r²SCAN predicts that EuNi2SiP [I4mm] has a 5d orbital population per Eu atom (occupied states) of 2.2, a 4f orbital population per Eu atom (occupied states) of 6.7, an occupied Eu 4f band centre relative to EF of -0.45 eV, a 3d orbital population per Ni atom (occupied states) of 8.9, an occupied Ni 3d band centre relative to EF of -2.21 eV and a 3p orbital population per Si atom (occupied states) of 2.8.